Computed values

Within r2SCAN, N substituting for O in Zr3C2O (space group C2/m) (1 in 6) is found to have a density of states within about 0.4 eV of the Fermi energy of 0.247 states/eV per atom.
Within r2SCAN, rhombohedral MnNiSTe (space group R3m) is found to have a density of states within about 0.4 eV of the Fermi energy of 0.461 states/eV per atom, a near-EF spin polarization of 32.07 % and a maximum local spin moment of 4.097 μ_B.
Within PBEsol, the neutral point defect V_{Pd} in tetragonal YPdAl5 (space group P4/mmm) (28-atom host supercell) is found to have a density of states within about 0.4 eV of the Fermi energy of 0.330 states/eV per atom.
The point defect Au_{Ir} in tetragonal YTiNbIr2 (space group I-4m2) (site fraction 1/10) was studied in r2SCAN, where its density of states within about 0.4 eV of the Fermi energy equals 0.653 states/eV per atom.
The point defect Mn_{Fe} in tetragonal Zr3Fe (space group P4/mmm) (site fraction 1/8) was studied in HSE06, where its density of states within about 0.4 eV of the Fermi energy equals 0.802 states/eV per atom.
The neutral point defect Mg_{Sr} in cubic BaSrMgTaO6 (space group F-43m) (40-atom host supercell) was studied in PBEsol, where its density of states within about 0.4 eV of the Fermi energy equals 0.712 states/eV per atom.
The point defect Zn_{Cu} in orthorhombic Cu2FeGeSe4 (space group Fmm2) (site fraction 1/8) was studied in r2SCAN, where its density of states within about 0.4 eV of the Fermi energy equals 0.269 states/eV per atom, its net spin magnetic moment per cell equals 0.000 μ_B and its maximum local spin moment equals 3.334 μ_B.
Within r2SCAN+rVV10, the neutral point defect V_{Co} in inverse Heusler Fe2CoSi (space group F-43m) (32-atom host supercell) is found to have a density of states within about 0.4 eV of the Fermi energy of 0.577 states/eV per atom, a near-EF spin polarization of -15.10 %, a net spin magnetic moment per cell of 40.69 μ_B and a maximum local spin moment of 2.799 μ_B.
Within r2SCAN+SOC, Ga substituting for Si (site 2 of 2) in MoSi3C4 (space group Pmm2) (8.33% Ga) is found to have a density of states within about 0.4 eV of the Fermi energy of 0.305 states/eV per atom.
Within HSE06, triclinic Ti8FeCo3In4 (space group P1) is found to have a density of states within about 0.4 eV of the Fermi energy of 0.566 states/eV per atom.
Within HSE06, the neutral point defect V_{Cr} in zircon-type LuCrO4 (36-atom host supercell) is found to have a density of states within about 0.4 eV of the Fermi energy of 0.064 states/eV per atom, a net spin magnetic moment per cell of 0.000 μ_B and a maximum local spin moment of 0.837 μ_B.
S substituting for P (site 2 of 3) in In6N2P3Sb (space group Pm) (1 in 6) was studied in r2SCAN, where its density of states within about 0.4 eV of the Fermi energy equals 0.143 states/eV per atom.
Within r2SCAN, the point defect Cd_{Ga} (site 7 of 7) in triclinic Ga7AlN5As3 (space group P1) (site fraction 1/14) is found to have a density of states within about 0.4 eV of the Fermi energy of 0.068 states/eV per atom.
Fe substituting for Ta (site 2 of 2) in 4Hb-TaSe2 (space group P63/mmc) (1 in 12) was studied in r2SCAN+rVV10, where its density of states within about 0.4 eV of the Fermi energy equals 0.414 states/eV per atom.
Within LDA, the point defect Sb_{Se} in trigonal Ge2SSe (space group P3m1) (site fraction 1/9) is found to have a density of states within about 0.4 eV of the Fermi energy of 0.124 states/eV per atom.
Within r2SCAN, the point defect Y_{V} in D022 VAl3 (space group I4/mmm) (site fraction 1/9) is found to have a density of states within about 0.4 eV of the Fermi energy of 0.287 states/eV per atom.
Within HSE06, gray tin (Sn) is found to have a density of states within about 0.4 eV of the Fermi energy of 0.038 states/eV per atom.
Within HSE06, the neutral point defect V_{Au} (next to 6 Au and 6 Pt) in tetragonal Pt4Au5 (space group I4/mmm) (27-atom host supercell) is found to have a density of states within about 0.4 eV of the Fermi energy of 0.587 states/eV per atom.
tetragonal Ca2MnNi4As3 (space group P-4m2) was studied in r2SCAN+rVV10 (remark: not the ground state), where its density of states within about 0.4 eV of the Fermi energy equals 0.597 states/eV per atom, its near-EF spin polarization equals 2.00 % and its maximum local spin moment equals 3.861 μ_B.
Within BEEF-vdW, a neutral O vacancy (next to 1 Ag, 1 Ni and 2 Pt) in AgNiPtO4 (space group Imma) (28-atom cell) is found to have a density of states within about 0.4 eV of the Fermi energy of 0.270 states/eV per atom, a near-EF spin polarization of 47.93 %, a net spin magnetic moment per cell of 4.005 μ_B and a maximum local spin moment of 0.877 μ_B.
Within r2SCAN, tetragonal LaY2InO (space group P4/mmm) is found to have a density of states within about 0.4 eV of the Fermi energy of 0.660 states/eV per atom.
Within MS-PBEl, the neutral point defect Cu_{Ge} in orthorhombic CaCu2GaGe (space group Imm2) (25-atom host supercell) is found to have a density of states within about 0.4 eV of the Fermi energy of 0.405 states/eV per atom.
Within PBEsol, the point defect Cd_{Al} (site 1 of 3) in tetragonal Sr2MgIn3Al4 (space group P-4m2) (site fraction 1/16) is found to have a density of states within about 0.4 eV of the Fermi energy of 0.289 states/eV per atom.
The neutral point defect V_{Pd} (5-fold site) in tetragonal Y2Pd3CuGa4 (space group P-4m2) (30-atom host supercell) was studied in SOGGA, where its density of states within about 0.4 eV of the Fermi energy equals 0.574 states/eV per atom.
A neutral Mo-on-Ti antisite (site 1 of 2) in Ti2WMoS8 (space group Pmm2) (24-atom cell) was studied in optB88-vdW, where its density of states within about 0.4 eV of the Fermi energy equals 0.521 states/eV per atom.
Within r2SCAN, the neutral point defect V_{Ni} in monoclinic YNiAl4 (space group P2_1/m) (24-atom host supercell) is found to have a density of states within about 0.4 eV of the Fermi energy of 0.317 states/eV per atom.
orthorhombic PuSb2 (space group Cmce) was studied in PBEsol+SOC, where its density of states within about 0.4 eV of the Fermi energy equals 1.774 states/eV per atom, its maximum local spin moment equals 4.582 μ_B and its maximum absolute site-resolved orbital moment m_orb equals 2.464 μ_B.
Within SCAN+rVV10, neutral vanadium on the Ru site (site 1 of 3) in monoclinic V2Ru3Ir3 (space group Pm) (32-atom host supercell) is found to have a density of states within about 0.4 eV of the Fermi energy of 0.851 states/eV per atom.
Cu3Au-type PdCu3 was studied in PBEsol, where its density of states within about 0.4 eV of the Fermi energy equals 0.397 states/eV per atom.
tetragonal LaRuIrP2 (space group I-4m2) was studied in PBEsol, where its density of states within about 0.4 eV of the Fermi energy equals 0.489 states/eV per atom.
orthorhombic NbW3S6Se2 (space group Imm2) was studied in rVV10 (remark: doubtful), where its density of states within about 0.4 eV of the Fermi energy equals 0.303 states/eV per atom.
Within PBEsol, the neutral point defect Ga_{Co} in rhombohedral Co3Ga3Ge (space group R-3m) (28-atom host supercell) is found to have a density of states within about 0.4 eV of the Fermi energy of 0.616 states/eV per atom, a near-EF spin polarization of -4.40 %, a net spin magnetic moment per cell of 2.02 μ_B and a maximum local spin moment of 0.302 μ_B.